wurtzite AlN, $\mathrm{Hf_{Al}}$-$\mathrm{Be_{Al}}$, charge -1, spin 1/2, about C1 symmetry, nucleus: Al with 4 N at 1.87 to 1.92 Å, 2.97 Å from the atom with the most spin / PBEsol on HSE06 geometries (remark: the isotropic part lacks core polarization) / ²⁷Al Fermi contact coupling A$_{iso}$: 13.6 MHz / ²⁷Al dipolar hyperfine coupling b (A$_∥$ = a$_{iso}$ + 2b): 5.24 MHz
layered hexagonal (held flat) AlN with Zn on 16.7% of the cation sites and Hf on 16.7% of the cation sites, clamped to the wurtzite phase's (0001) plane at 0% biaxial strain, one quasi-random Al32Zn8Hf8N48 cell / HSE06 on r²SCAN+rVV10 geometries (remark: not checked against measurements) / valence-band edge referenced to that of the wurtzite film, with anion-site alignment: 0.60 eV / lowest unoccupied level with respect to that of the wurtzite film, using the anions for alignment: -0.43 eV
NH$_3$-assisted hydrolysis of the Si-H bond in Si(GeH$_3$)$_3$-H, a SiGe cluster model, in water, associative pathway, 3 additional explicit waters, etchant concentration 1 mol/L / ωB97M-V/SMD//B3LYP-D4 (remark: this method missed its lab check; the change with temperature is unreliable) / ΔG‡(80 °C, largest rise from reactants or any earlier minimum): 119.0 kJ mol⁻¹ / base-10 logarithm of the per-bond Eyring rate in s⁻¹ at 80 °C and an etchant concentration of 1 mol L⁻¹: -4.7
Mo(CH$_2$CHCH$_2$)$_4$ + N$_2$H$_4$ → Mo(CH$_2$CHCH$_2$)$_3$(NH$_2$NH) + CH$_3$CHCH$_2$ (gas-phase protonolysis) / transition-state theory with Eckart tunneling on ωB97M-V//ωB97X-D3(BJ) (remark: this method missed its lab check on rates) / common logarithm of the limiting high-pressure reaction probability per collision at 100 °C: -18.8 / common logarithm of the limiting high-pressure reaction probability per collision at 200 °C: -16.0 / common logarithm of the limiting high-pressure reaction probability per collision at 300 °C: -14.1 / common logarithm of the limiting high-pressure reaction probability per collision at 400 °C: -12.7
Te-doped InGaZnO$_4$ (R3m, 11.1% of In sites substituted, 1.4×10²¹ cm⁻³), Ga and Zn on separate crystal planes, periodically arranged neutral dopants, cell fixed to the undoped r2SCAN one, site point group m, spin-orbit interaction omitted / HSE06 on r²SCAN geometries (remark: this method missed its lab check; another form is close in energy, and other methods may prefer it) / height of the Fermi level above the valence band top: 4.224 eV / absorption-edge blueshift: 1.242 eV / optical effective mass of the conduction electrons: 0.489 m_e / unscreened plasma frequency: 1.96 eV
Pt_Nb in a-Ni$_{60}$Nb$_{40}$, site average / r²SCAN (remark: not checked against measurements; a learned potential made the glass; only 2 sites gave a value) / substitutional defect formation energy (bulk Pt and bulk Nb reservoirs): -0.81 eV
non-crystalline Al$_2$O$_3$ carrying 7.2 OH per nm² of surface, surface Al atom (bonded to 3 O, and to O of the adsorbate; 1.5 Å below the adsorbate-free surface's top heavy atom) beside intact adsorbed Ti(OiPr)4, adsorption density 0.45 nm⁻² / HSE06 ΔSCF on r²SCAN+rVV10 geometries (remark: its lab check passed, but had no case like this; one small patch, and a learned potential made the glass; the surface is metastable, as it has a lower form; a bond of the surface opens) / Al 2p3/2 binding energy shift relative to the substrate peak: 0.41 eV
Si on Ga's site with added H near the interface of pseudomorphic Al0.25Ga0.75N on GaN(0001), 3.6 Å inside GaN from interface 1, Al$_{0.25}$Ga$_{0.75}$N/GaN on the (0001) Ga face / r²SCAN (remark: one site in one model; the passivant doesn't stay bonded at the defect; not checked against measurements) / passivation reaction energy E$_r$ (products minus reactants) using H$_2$ molecules as the reference, with the Fermi level halfway between the GaN band edges: 1.39 eV
amorphous indium gallium zinc oxide with an atomic ratio of In:Ga:Zn = 2:3:1, O atom (bonded to 3 Ga; 2.97 Å from the defect) at an O vacancy (charge +2; the missing O was bonded to 1 In, 2 Ga and 1 Zn; nearest metals Zn at 2.2 Å, Ga at 2.3 Å, Ga at 2.3 Å, In at 2.5 Å and Ga at 3.3 Å) / HSE06 on r²SCAN geometries (remark: such values missed their lab check; a learned potential made the glass; includes a lasting rearrangement of the glass) / ¹⁷O C_Q: 6.73 MHz
perovskite-type CaTiO$_3$ in which barium replaces 2 of the calcium atoms and zirconium replaces 2 of the titanium atoms in 8 formula units, one SQS realization, σ = 0, space group Cc / DD-PBE0 on r²SCAN+rVV10 geometries (remark: not checked against measurements) / theoretical band gap E$_g$: 4.34 eV
Mo-site Zr next to a S-site O in an unsupported 2H-MoS$_2$ monolayer / dielectric-dependent range-separated hybrid r²SCAN / charge state with the lowest formation energy at midgap E$_F$: -1 e / maximum stable defect charge q$_{max}$: 1 e / q$_{min}$ (stable charge states): -2 e
amorphous indium gallium zinc oxide with an atomic ratio of In:Ga:Zn = 5:1:6, O atom (bonded to 3 In; 3.16 Å from the defect) at interstitial H (charge -1; as a hydroxyl; nearest metals In at 2.6 Å, In at 2.6 Å, In at 2.6 Å, Ga at 2.7 Å and Zn at 2.9 Å) / LAK on r²SCAN geometries (remark: such values missed their lab check; a learned potential made the glass; it may ionize in a larger cell; metals trap two of the electrons, and in HSE06 such forms are almost never as stable as charge +1; includes a lasting rearrangement of the glass) / ¹⁷O C_Q: 5.35 MHz